Simulation summary

formula & symmetry & functional & net spin moment [μB per atom] \\
\hline
KTcO(AsO$_{4}$) & C2/c & r2SCAN meta-GGA & 0.0 \\